Crystal & Symmetry & Method & Volume [Å³ per atom] \\
\hline
orthorhombic In2Al2N3P & Pmm2, #25 & PET-OMAD-S (machine-learned potential) & 15 \\